With ωB97M-V/SMD//B3LYP-D4 with no outer waters, we obtain for [SeO₂(OH)]⁻(aq) (trigonal-pyramidal coordination, total spin 0) an IAO charge on Se of 1.70 e, an average oxo ligand charge (IAO) of -1.1 e, a hydroxide ligand IAO charge of -0.49 e and a q_IAO(most positive H) of 0.399 e.